DFT results

We ran GGA-PBEsol on CdHg4S5 [R3m] (-0.8% biaxial strain in the (0001) plane) and found that its lattice constant a is 4.117 Å, its lattice constant c is 51.13 Å, its density is 7.137 g/cm³, its mean distance to the nearest neighbour is 2.530 Å, its shortest distance from S to its first shell of neighbours is 2.520 Å and its longest distance from S to its first shell of neighbours is 2.538 Å.
We ran GGA-PBEsol on KCuVN2 [P-4m2] (-1.5% biaxial strain in the (001) plane) and found that its lattice constant a is 3.438 Å, its lattice constant c is 6.185 Å, its density is 4.124 g/cm³, its mean distance to the nearest neighbour is 2.121 Å, its shortest distance from N to its first shell of neighbours is 1.965 Å and its longest distance from N to its first shell of neighbours is 1.965 Å.
When YNbCoAu [Amm2] (+0.75% uniaxial strain along [001]) is calculated with r²SCAN, the lattice constant a is 3.971 Å, the lattice constant b is 3.375 Å, the lattice constant c is 11.24 Å, the density is 9.650 g/cm³, the mean distance to the nearest neighbour is 2.655 Å and the shortest distance from Y to its first shell of neighbours is 2.633 Å.
When AlSbO$_4$ [P3$_1$21, no. 152] is calculated with GGA-PBE, the lattice constant a is 5.334 Å, the lattice constant c is 12.01 Å, the density is 3.580 g/cm³, the mean distance to the nearest neighbour is 1.792 Å, the shortest distance from Sb to its first shell of neighbours is 1.886 Å and the longest distance from Sb to its first shell of neighbours is 1.894 Å.